{"compound": "Ge", "space_group": "Fd-3m", "system": "Fe on Ge's site at the perfect screw dislocation, Burgers vector 1/2⟨110⟩, line along ⟨110⟩, core structure: glide set, reconstructed with a double period, one defect per 16.1 Å of line", "method": "DFT-r2SCAN", "shortest bond length of Fe at the dislocation core in the -1 charge state [Å]": 2.40, "Löwdin charge on Fe at the dislocation core in charge state -1 [e]": 0.80, "Hirshfeld-projected atomic moment of iron at the dislocation core for defect charge -1 [μB]": 2.79, "core-centre distance of the minimum-energy site, charge -1 [Å]": 2.9, "ΔV/V (Voronoi) of its most favorable site in the clean core (q = -1) [%]": 5.4}